Computed values

r²SCAN + spin-orbit coupling predicts that holes in the valence band of CaZnAsF [P4/nmm, no. 129] has a S (600 K, doping 1e+18 cm⁻³) of 689 μV/K, a S (600 K, doping 1e+19 cm⁻³) of 492 μV/K, a S (600 K, doping 1e+20 cm⁻³) of 297 μV/K and a S (600 K, doping 1e+21 cm⁻³) of 112 μV/K.
HSE06 + spin-orbit coupling predicts that electrons in AgCuIn2S4 [I-42m] has a S (600 K, doping 1e+18 cm⁻³) of -345 μV/K, a S (600 K, doping 1e+19 cm⁻³) of -164 μV/K and a S (600 K, doping 1e+20 cm⁻³) of -53 μV/K.
HSE06 + spin-orbit coupling predicts that negative charge carriers (e⁻) in CaZn$_{2}$P$_{2}$ [P$\bar{3}$m1, no. 164] has a S (600 K, doping 1e+18 cm⁻³) of -610 μV/K, a S (600 K, doping 1e+19 cm⁻³) of -412 μV/K, a S (600 K, doping 1e+20 cm⁻³) of -222 μV/K and a S (600 K, doping 1e+21 cm⁻³) of -76 μV/K.
HSE06 + spin-orbit coupling gives negative charge carriers (e⁻) in Rb$_{2}$Se$_{2}$ [P$\bar{6}$2m, no. 189] a S (600 K, doping 1e+18 cm⁻³) of -584 μV/K, a S (600 K, doping 1e+19 cm⁻³) of -388 μV/K, a S (600 K, doping 1e+20 cm⁻³) of -209 μV/K and a S (600 K, doping 1e+21 cm⁻³) of -92 μV/K.
HSE06 + spin-orbit coupling gives holes in Zr3Pd4Bi2Sb2 [I-42m] a S (600 K, doping 1e+18 cm⁻³) of 543 μV/K, a S (600 K, doping 1e+19 cm⁻³) of 407 μV/K, a S (600 K, doping 1e+20 cm⁻³) of 215 μV/K and a S (600 K, doping 1e+21 cm⁻³) of 80 μV/K.
r²SCAN + spin-orbit coupling predicts that holes in ThB6 [Pm-3m] (remark: The undoped crystal's own electrons and holes change the coefficient by 10 μV/K or more up to 10²¹ per cm³ at 300 K, up to 10²¹ at 600 K and up to 10²¹ at 900 K, and the second set's often at heavier doping and lower temperature too. Those values, of which some even have their sign reversed, hang on the overlap, and on giving electrons and holes the same relaxation time. r2SCAN can close a real gap) has a S (600 K, doping 1e+18 cm⁻³) of -2 μV/K, a S (600 K, doping 1e+19 cm⁻³) of -2 μV/K, a S (600 K, doping 1e+20 cm⁻³) of -2 μV/K and a S (600 K, doping 1e+21 cm⁻³) of -2 μV/K.
r²SCAN + spin-orbit coupling gives holes in the valence band of Cd$_{3}$ZnO$_{4}$ [Cmmm, no. 65] (remark: The undoped crystal's own electrons and holes change the coefficient by 10 μV/K or more up to 10¹⁹ per cm³ at 300 K, up to 10²⁰ at 600 K and up to 10²⁰ at 900 K, and the second set's often at heavier doping and lower temperature too. Those values, of which some even have their sign reversed, hang on the gap, and on giving electrons and holes the same relaxation time. r2SCAN usually makes a gap too narrow. HSE06 gives these bands a gap of 0.92 eV) a S (600 K, doping 1e+18 cm⁻³) of -42 μV/K, a S (600 K, doping 1e+19 cm⁻³) of 24 μV/K, a S (600 K, doping 1e+20 cm⁻³) of 296 μV/K and a S (600 K, doping 1e+21 cm⁻³) of 179 μV/K.
r²SCAN + spin-orbit coupling predicts that holes in the valence band of Y$_{3}$O$_{3}$S [R$\bar{3}$, no. 148] (remark: The undoped crystal's own electrons and holes change the coefficient by 10 μV/K or more up to 10¹⁸ per cm³ at 600 K and up to 10¹⁹ at 900 K, and the second set's often at heavier doping and lower temperature too. Those values, of which some even have their sign reversed, hang on the gap, and on giving electrons and holes the same relaxation time. r2SCAN usually makes a gap too narrow. HSE06 gives these bands a gap of 1.39 eV) has a S (600 K, doping 1e+18 cm⁻³) of 780 μV/K, a S (600 K, doping 1e+19 cm⁻³) of 598 μV/K, a S (600 K, doping 1e+20 cm⁻³) of 400 μV/K and a S (600 K, doping 1e+21 cm⁻³) of 197 μV/K.
HSE06 + spin-orbit coupling gives negative charge carriers (e⁻) in Ca$_{3}$Ir(CN)$_{3}$ [P6$_{3}$/m, no. 176] a S (600 K, doping 1e+18 cm⁻³) of -548 μV/K, a S (600 K, doping 1e+19 cm⁻³) of -352 μV/K, a S (600 K, doping 1e+20 cm⁻³) of -168 μV/K and a S (600 K, doping 1e+21 cm⁻³) of -48 μV/K.
r²SCAN + spin-orbit coupling predicts that holes in the valence band of Ta$_{3}$Ru$_{5}$B$_{2}$ [P4/mbm, no. 127] (remark: The undoped crystal's own electrons and holes change the coefficient by 10 μV/K or more up to 10²¹ per cm³ at 300 K, up to 10²¹ at 600 K and up to 10²¹ at 900 K, and the second set's often at heavier doping and lower temperature too. Those values, of which some even have their sign reversed, hang on the overlap, and on giving electrons and holes the same relaxation time. r2SCAN can close a real gap. HSE06 gives these bands no gap) has a S (600 K, doping 1e+18 cm⁻³) of -5 μV/K, a S (600 K, doping 1e+19 cm⁻³) of -5 μV/K, a S (600 K, doping 1e+20 cm⁻³) of -5 μV/K and a S (600 K, doping 1e+21 cm⁻³) of -3 μV/K.
r²SCAN + spin-orbit coupling predicts that negative charge carriers (e⁻) in Ti$_{2}$FePtSb$_{2}$ [I$\bar{4}$2d, no. 122] (remark: The undoped crystal's own electrons and holes change the coefficient by 10 μV/K or more up to 10¹⁹ per cm³ at 900 K, and the second set's often at heavier doping and lower temperature too. Those values hang on the gap, and on giving electrons and holes the same relaxation time. HSE06 gives these bands a gap of 1.55 eV) has a S (600 K, doping 1e+18 cm⁻³) of -682 μV/K, a S (600 K, doping 1e+19 cm⁻³) of -484 μV/K, a S (600 K, doping 1e+20 cm⁻³) of -292 μV/K and a S (600 K, doping 1e+21 cm⁻³) of -142 μV/K.
r²SCAN + spin-orbit coupling gives holes in the valence band of Ag$_{5}$VS$_{4}$F$_{2}$ [Amm2, no. 38] (remark: The undoped crystal's own electrons and holes change the coefficient by 10 μV/K or more up to 10¹⁹ per cm³ at 600 K and up to 10²⁰ at 900 K, and the second set's often at heavier doping and lower temperature too. Those values hang on the gap, and on giving electrons and holes the same relaxation time. r2SCAN usually makes a gap too narrow. HSE06 gives these bands a gap of 1.10 eV) a S (600 K, doping 1e+18 cm⁻³) of 134 μV/K, a S (600 K, doping 1e+19 cm⁻³) of 442 μV/K, a S (600 K, doping 1e+20 cm⁻³) of 316 μV/K and a S (600 K, doping 1e+21 cm⁻³) of 135 μV/K.